clean (110) surface of GaAs, surface As atom (bonded to 3 Ga, and to Mo of the adsorbate; 0.3 Å below the adsorbate-free surface's top heavy atom) beside the adsorbed product of the step MoO2Cl2 → MoO2Cl* + Cl*, coverage = 0.74/nm2 / r2SCAN on r2SCAN+rVV10 geometries (remark: the product may have lower forms) / Q_Bader of As (ground state) -0.68 e / Bader charge on As in the core-hole state, including the charge of the hole -0.73 e